Computed values

- ceria (CeO2), Si interstitial: r2SCAN Si–O nearest-neighbour bond length for charge +4 1.65 Å, Si–O nearest-neighbour bond length for charge +3 1.65 Å
- wurtzite BeO [P63mc], Si interstitial: HSE06 Si–O nearest-neighbour bond length for charge +4 1.73 Å, Si–O nearest-neighbour bond length for charge +2 1.69 Å, Si–O nearest-neighbour bond length for charge 0 1.61 Å, Si–O nearest-neighbour bond length for charge -1 1.67 Å, Si–O nearest-neighbour bond length for charge -2 1.68 Å, Si–Be nearest-neighbour bond length for charge -4 1.97 Å